## α-Al2O3 (R-3c), C on O's site next to Ca on Al's site, charge -1, spin 1, about C1 symmetry, nucleus: Ca with 5 O at 2.07 to 2.34 Å and 1 C at 2.34 Å, part of the defect, 2.34 Å from the atom with the most spin
r2SCAN on HSE06 geometries results
remark: the isotropic part lacks core polarization
isotropic ⁴³Ca hyperfine coupling a: -16.2 MHz
axial ⁴³Ca hyperfine coupling b (A∥ = a + 2b): -3.15 MHz

## m-ZrO$_2$, substitutional Ta on the Zr site neighboring substitutional Ca on the Zr site ($\mathrm{Ta_{Zr}}$–$\mathrm{Ca_{Zr}}$), charge 0, spin 1/2, about C1 symmetry, nucleus: Ca with 7 O at 2.25 to 2.41 Å, part of the defect, 2.28 Å from the atom with the most spin
DD-PBE0 on HSE06 geometries results
remark: this charge is never the stable one; the isotropic part lacks core polarization
isotropic ⁴³Ca hyperfine coupling a: 2.68 MHz
axial ⁴³Ca hyperfine coupling b (A∥ = a + 2b): -0.20 MHz

## beta-Ga$_2$O$_3$, Ga self-interstitial neighboring substitutional Ca on the Ga site ($\mathrm{Ga_{i}}$–$\mathrm{Ca_{Ga}}$), charge +1, spin 1/2, on the Ga site with 6 O at a mean 2.00 Å, about C1 symmetry, nucleus: Ca with 6 O at 2.16 to 2.30 Å, part of the defect, 5.9 Å from the atom with the most spin
hybrid DFT (HSE06) results
remark: this charge is never the stable one; the isotropic part lacks core polarization
isotropic ⁴³Ca hyperfine coupling a: -0.04 MHz
axial ⁴³Ca hyperfine coupling b (A∥ = a + 2b): -0.04 MHz

## wurtzite AlN (P63mc), Ca on Al's site next to Li on Al's site, charge 0, spin 1/2, about C1 symmetry, nucleus: Ca with 5 N at 2.21 to 2.89 Å, part of the defect, 2.48 Å from the atom with the most spin
r2SCAN on HSE06 geometries results
remark: the isotropic part lacks core polarization
isotropic ⁴³Ca hyperfine coupling a: -4.71 MHz
axial ⁴³Ca hyperfine coupling b (A∥ = a + 2b): -1.59 MHz

## GaN, substitutional Mg on the Ga site neighboring substitutional Ca on the Ga site ($\mathrm{Mg_{Ga}}$–$\mathrm{Ca_{Ga}}$), charge -1, spin 1/2, about Cs symmetry, nucleus: Ca with 4 N at 2.21 to 2.26 Å, part of the defect, 2.23 Å from the atom with the most spin
hybrid DFT (HSE06) results
remark: the isotropic part lacks core polarization
isotropic ⁴³Ca hyperfine coupling a: -22.6 MHz
axial ⁴³Ca hyperfine coupling b (A∥ = a + 2b): -7.38 MHz

## cubic Y2O3 (Ia-3), Ca on Y's site next to Hf on Y's site, charge +1, spin 1/2, on the Y site with 6 O at a mean 2.28 Å and the Y site with 6 O at a mean 2.28 Å, about C1 symmetry, nucleus: Ca with 6 O at 2.34 to 2.51 Å, part of the defect, 2.51 Å from the atom with the most spin
hybrid DFT (HSE06) results
remark: the isotropic part lacks core polarization
isotropic ⁴³Ca hyperfine coupling a: 0.70 MHz
axial ⁴³Ca hyperfine coupling b (A∥ = a + 2b): -0.55 MHz

## 4H-SiC, substitutional Ca on the Si site ($\mathrm{Ca_{Si}}$), 4H polytype, charge 0, spin 1, on the quasi-cubic site of Si, about Cs symmetry, nucleus: Ca with 5 C at 2.23 to 2.89 Å, part of the defect, 2.24 Å from the atom with the most spin
r2SCAN on HSE06 geometries results
remark: rough, as it's sensitive to the k-mesh; the isotropic part lacks core polarization
isotropic ⁴³Ca hyperfine coupling a: -11.1 MHz
axial ⁴³Ca hyperfine coupling b (A∥ = a + 2b): 4.12 MHz